First-principles data

[HSE06] NiCrF6 [Pn-3, no. 201]: calculated band gap Eg = 2.7 eV